When SnSi2 (I4/mmm) is calculated with DFT-LDA, the average DOS within approximately ±0.4 eV of the Fermi level is 0.431 states/eV per atom.

We ran MACE-MPA-0 (machine-learned potential) on TiVO4 (I-4m2) (remark: doubtful: the cell is unstable against strain in DFT) and found that its elastic stiffness constant C11 is 193.2 GPa, its elastic stiffness constant C12 is 223.6 GPa, its elastic stiffness constant C13 is 133.6 GPa, its elastic stiffness constant C33 is 183.8 GPa and its elastic stiffness constant C44 is 9.70 GPa.

We ran DFT-LDA on SiGe (R-3m) and found that its calculated smallest direct gap is 0.405 eV.

We ran DFT (PBE) on HfZrZn (I4mm) and found that its average DOS within approximately ±0.2 eV of the Fermi level is 0.889 states/eV per atom and its Fermi-surface average of v_F is 3.484 10⁵ m/s.

When the zircon-type lutetium orthovanadate(110) surface (5.0 Å slab) is calculated with HSE06 hybrid DFT, the ionisation energy is 8.69 eV.

We ran PBEsol+D3(BJ) on a neutral Sb-on-As antisite (SbAs) in ordered AlAs0.5Sb0.5 (P-4m2) (32-atom supercell, referenced to the pure elements) (remark: doubtful: it includes the strain energy of another functional's geometry) and found that its E_form is 0.37 eV.

We ran r2SCAN meta-GGA on a neutral B-on-Fe antisite in calcite-type FeBO3 (R-3c) (40-atom cell) and found that its average outward displacement of the defect's nearest neighbors is -0.070 Å and its largest displacement of a host atom is 0.358 Å.

We ran DFT (PBE) on the M'-yttrium tantalate(010) surface (16.6 Å slab) and found that its surface energy σ is 0.59 J/m^2.

We ran DFT (PBE) on a neutral W monovacancy (VW) in tetragonal tungsten disilicide (I4/mmm) (27-atom supercell at -0.5% (001) epitaxial strain) and found that its average DOS within approximately ±0.4 eV of the Fermi level is 0.168 states/eV per atom.

When the Hg3S2Te(11-20) surface (P3m1) (8.8 Å slab) is calculated with HSE06 hybrid DFT, the calculated smallest direct gap is 1.434 eV.

We ran r2SCAN meta-GGA on ordered Hf0.25Ti0.25Zr0.5O2 (C222) and found that its calculated E_gap is 3.39 eV.

When a neutral In-on-Al antisite (InAl) (site 2 of 2) in ordered In0.125Ga0.25Al0.625N (P-42m) (32-atom supercell, referenced to the pure elements) is calculated with DFT (PBE), the E_form is 3.69 eV.

We ran EAM (force field) on the CoNiAl2(010) surface (Pmc21) (4.9 Å slab) and found that its surface energy σ is 2.32 J/m^2.

When a neutral O monovacancy (VO) (site 1 of 6) in MgZn2O3 (P3m1) (36-atom supercell, referenced to the pure elements) is calculated with SevenNet-0 (machine-learned potential), the E_form is 6.10 eV.

We ran r2SCAN+rVV10 on a sheet of rhombohedral Bi2Se3 (R-3m) (3 layers) and found that its electron affinity χ is 5.09 eV.

When the (110) surface of MgCO3 (Pnma) (9.4 Å film) is calculated with DFT (PBE), the mean NN distance is 1.440 Å, the distance between the top and bottom atomic planes of the slab is 9.098 Å and the separation of the closest pair of atoms is 1.259 Å.